Calculated properties

Crystal; Symmetry; Case; Functional; Remark; Mean Fermi velocity [×10⁵ m/s]
paolovite (Pd₂Sn); -; geometry optimized at the r²SCAN level, axis convention b < a < c; DFT (PBEsol); -; 6.47
D022 VNi₃; -; r²SCAN geometry; hybrid DFT (HSE06); -; 5.25
La1 Ni5 P3; Cmcm; at the r2SCAN equilibrium geometry, lattice constants ordered a < c < b; LAK; -; 2.52
TaPt3; P21/m; r2SCAN structure, axes a < b < c; DFT (PBEsol); -; 3.71
B4 V3; Immm; r2SCAN-optimized geometry with lattice parameters a < b < c; DFT (r2SCAN); -; 4.71
SrMg2Pd; Cmcm; r2SCAN structure, axes a < c < b; hybrid DFT (HSE06); -; 7.41
Au1 In1 Sr1; Pnma; geometry optimized at the r²SCAN level, axis convention b < a < c; r2SCAN+SOC; -; 5.31
As3 W2; C2/m; relaxed using the r2SCAN functional, b the shortest axis and a the longest; DFT (r2SCAN); -; 3.60
antiperovskite La3InN; Pm-3m; r2SCAN structure; LAK; without dispersion, so weakly bound layers or chains may lie too far apart; 4.85
As2 Cu4 Sr1; R3̄m; r²SCAN geometry; DFT (r2SCAN); -; 5.55
θ-Ni₂Si; -; r²SCAN geometry; DFT (r2SCAN); the lattice has imaginary phonons at 295 K in one or more functionals; 5.28
face-centered cubic Ba; -; r²SCAN geometry; DFT (r2SCAN); the lattice has imaginary phonons at 295 K in one or more functionals; 3.08
YNiGa4; Cmcm; r2SCAN structure, axes a < c < b; hybrid DFT (HSE06); -; 8.58
Ca2 Cd1 Pt2; Immm; r2SCAN-optimized geometry with lattice parameters a < b < c; DFT (PBEsol); -; 7.28
Th3P4-type La₃Se₄; -; r²SCAN geometry; hybrid DFT (HSE06); without dispersion, so weakly bound layers or chains may lie too far apart; 2.80
Al9 Ni2 Sr1; P6/mmm; r²SCAN geometry; DFT (PBEsol); -; 6.57
Pb2 Pd3 Te2; Pmmn; at the r2SCAN equilibrium geometry, lattice constants ordered a < c < b; DFT (r2SCAN); -; 6.52
Lu2CoGa8; P4/mmm; r2SCAN structure; hybrid DFT (HSE06); -; 9.01
fluorite-type PtIn₂; -; r²SCAN geometry; DFT (r2SCAN); -; 12.3
LaRu4Sb12; Im-3; r2SCAN structure; DFT (r2SCAN); -; 2.69
Al1 Au1; P2₁/m; geometry optimized at the r²SCAN level, axis convention b < a < c; hybrid DFT (HSE06); -; 12.8
Mg3Sn; P63/mmc; r2SCAN structure; DFT (r2SCAN); -; 8.96
ZrBi; Cmcm; r2SCAN structure, axes a < b < c; DFT (r2SCAN); -; 2.79
Ga3 Ru1 Y1; Pm3̄m; r²SCAN geometry; hybrid DFT (HSE06); -; 5.85
Al1 Hf1 Pt1; P6̄2c; r²SCAN geometry; DFT (r2SCAN); -; 2.57
LaRhZn; Pnma; r2SCAN structure, axes b < a < c; hybrid DFT (HSE06); -; 4.56
Ni1 Sn1 Y1; Pnma; geometry optimized at the r²SCAN level, axis convention b < a < c; r2SCAN+SOC; -; 4.41
KSn2; P63/mmc; r2SCAN structure; r2SCAN+SOC; -; 8.51
YAuGe; P63mc; r2SCAN structure; DFT (r2SCAN); -; 3.94
ScPtZn; Cmcm; r2SCAN structure, axes a < c < b; DFT (PBEsol); -; 6.31
Hg2 Sr1; Imma; r2SCAN-optimized geometry with lattice parameters a < b < c; LAK; -; 6.45
Ni1 Sc2; Fd3̄m; r²SCAN geometry; hybrid DFT (HSE06); -; 1.93